Calculated properties

DD-PBE0 on HSE06 geometries predicts that selenium substituting for oxygen ($\mathrm{Se_{O}}$) in monoclinic hafnia (charge +3, spin 1/2, on the O site with 3 Hf at a mean 2.08 Å, about C1 symmetry, nucleus: Se with 2 O at 1.93 to 1.98 Å and 3 Hf at 2.55 to 2.83 Å, part of the defect and with the most spin) (remark: this charge is never the stable one; the isotropic part lacks core polarization) has a Fermi contact hyperfine parameter a of ⁷⁷Se of 1124 MHz and a ⁷⁷Se anisotropic HFCC A$_{dip}$ (A∥ = A$_{iso}$ + 2A_dip) of 266 MHz. DFT-HSE06 predicts that N on As's site next to Se on As's site in zinc-blende GaAs [F-43m] (charge 0, spin 1/2, about Cs symmetry, nucleus: Se with 4 Ga at 2.53 to 2.70 Å, part of the defect, 2.7 Å from the atom with the most spin) (remark: this charge is never the stable one; the cell is far too small for this state; rough, as it's sensitive to the k-mesh; the isotropic part lacks core polarization; in a test radical the isotropic part was over 25% off the all-electron value) has a Fermi contact hyperfine parameter a of ⁷⁷Se of 67.6 MHz and a ⁷⁷Se anisotropic HFCC A$_{dip}$ (A∥ = A$_{iso}$ + 2A_dip) of 5.61 MHz. DD-PBE0 on HSE06 geometries gives selenium substituting for oxygen ($\mathrm{Se_{O}}$) in β-gallium(III) oxide [C2/m] (charge +3, spin 1/2, on the O site with 3 Ga at a mean 1.91 Å, about C1 symmetry, nucleus: Se with 1 O at 1.78 Å and 3 Ga at 2.51 to 2.89 Å, part of the defect and with the most spin) (remark: this charge is never the stable one; the isotropic part lacks core polarization) a Fermi contact hyperfine parameter a of ⁷⁷Se of 35.2 MHz and a ⁷⁷Se anisotropic HFCC A$_{dip}$ (A∥ = A$_{iso}$ + 2A_dip) of 364 MHz. r2SCAN on HSE06 geometries gives an aluminum–selenium defect pair ($\mathrm{Al_{Si}}$–$\mathrm{Se_{Si}}$) in c-silicon (charge 0, spin 1/2, about C3v symmetry, nucleus: Se with 3 Si at 2.50 to 2.51 Å and 1 Al at 2.55 Å, part of the defect, 2.5 Å from the atom with the most spin) (remark: probably depends on the cell's size; the isotropic part lacks core polarization; in a test radical the isotropic part was over 25% off the all-electron value) a Fermi contact hyperfine parameter a of ⁷⁷Se of 1270 MHz and a ⁷⁷Se anisotropic HFCC A$_{dip}$ (A∥ = A$_{iso}$ + 2A_dip) of 17.7 MHz.